Q: What does PBEsol give for the (001) facet of β-platinum diiodide (10.2 Å film)?
A: The electron affinity is 5.2 eV.

Task: estimate the r2SCAN+SOC result for TiZr₂HfSi₄ (Pm).
Answer: density of states within about 0.4 eV of the Fermi level 0.308 states/eV per atom

Q: What does PBEsol give for La3Ag3AuSn4 (Cm)?
A: The density is 8.758 g/cm³, the mean distance to the nearest neighbour is 2.892 Å, the lattice constant a is 17.18 Å, the lattice constant b is 4.686 Å, the lattice constant c is 7.352 Å and the β of the conventional cell is 115.2 °.

Task: estimate the HSE03 result for 1T-hafnium(IV) selenide.
Answer: calculated band gap 0.8 eV
Measurements on it find a band gap of 1.13 eV (n-type).

Task: estimate the PBEsol result for neutral V_Al in AlCu₃ (P4/mmm) (32-atom cell).
Answer: mean outward shift of the defect site's first shell of neighbours -0.035 Å and largest shift of a host atom 0.043 Å

Q: What does r2SCAN+SOC give for P_C in TaTiC₂ (R3̄m) (1 in 14) (remark: doubtful: it includes the strain energy of another functional's geometry)?
A: The substitution energy is 1.7 eV.

Q: What does PET-OMat-S (machine-learned potential) give for InNi₄Sb (P6̄m2)?
A: The elastic constant C44 is 20.08 GPa.

Task: estimate the LDA result for neutral V_Si in β-trisilicon tetranitride (P6₃/m) (28-atom cell, Si-rich).
Answer: formation energy 12.5 eV

Task: estimate the r2SCAN result for the (112̄0) facet of ordered Si₀.₅Ge₀.₂₅Sn₀.₂₅ (P3m1) (4.1 Å film, hydrogen-capped).
Answer: electron affinity 2.9 eV

Q: What does PBE give for the (010) facet of VTi₂Zr₂N₅ (Immm) (4.4 Å film) (remark: not the ground state)?
A: The work function is 2.7 eV.

Q: What does PBE give for neutral Al_Si in Al₂Ba₃Si₂ (Immm) (35-atom cell, from the pure elements) (remark: doubtful: it includes the strain energy of another functional's geometry)?
A: The formation energy is 0.9 eV.

Task: estimate the PBE result for the (001) facet of Al₂Ni (Immm) (16.0 Å film).
Answer: work function 4.1 eV

Q: What does r2SCAN give for Ga_Si (8-fold site) in CuZrSi₂ (P4/nmm) (1 in 16)?
A: The lattice constant a is 3.702 Å, the lattice constant c is 9.074 Å, the mean distance from the doped site to its 8 nearest neighbours is 2.761 Å and the change in volume per atom is 0.483 %.

Task: estimate the PBEsol result for the (0001) facet of α-quartz silicon dioxide (9.1 Å film).
Answer: mean distance to the nearest neighbour 1.603 Å, distance between the film's outermost nuclei 8.179 Å and shortest distance between two atoms 1.529 Å

Q: What does r2SCAN give for NiPdIr₂Ge₄ (Pm)?
A: The density of states within about 0.4 eV of the Fermi level is 0.253 states/eV per atom.

Q: What does PBE+rVV10L give for GaIn₂Te₄ (P3m1) (remark: doubtful: it includes the strain energy of another functional's geometry)?
A: The formation energy is -0.2 eV per atom.

Q: What does BLYP give for Ta_Hf in ordered Zr₀.₅Hf₀.₅O₂ (P4̄m2) (1 in 4) (remark: doubtful: it includes the strain energy of another functional's geometry)?
A: The substitution energy is 3.7 eV.

Task: estimate the LDA result for an ultrathin sheet of ordered GaTe₀.₅Se₀.₅ (Cm) (1 layer) (remark: doubtful).
Answer: ionization energy 5.5 eV

Q: What does PBE give for FeB-type NiY?
A: The density of states within about 0.2 eV of the Fermi level is 0.741 states/eV per atom.

Q: What does r2SCAN+D3(BJ)-ATM give for the (010) facet of In₂Cu₃ScO₆ (C2/m) (4.9 Å film)?
A: The electron affinity is 3.6 eV.

Q: What does PBEsol give for W_V in MoVB₄ (Pmmm) (1 in 4)?
A: The substitution energy is 1.9 eV.

Q: What does PBE+D3 give for Cl_Se (site 3 of 3) in Ga₂In₂Se₃Te (P3m1) (1 in 12) (remark: doubtful: it includes the strain energy of another functional's geometry)?
A: The substitution energy is 0.2 eV.

Task: estimate the PBE result for SnGeO4 (I41md).
Answer: lattice constant a 6.601 Å, lattice constant c 6.141 Å, density 6.338 g/cm³, mean distance to the nearest neighbour 1.934 Å and shortest distance between two atoms 1.895 Å

Task: estimate the r2SCAN result for a neutral Al-on-V antisite (site 1 of 3) in TiV3Al2C2 (P3m1) (32-atom cell).
Answer: mean outward shift of the defect site's first shell of neighbours 0.050 Å and largest shift of a host atom 0.050 Å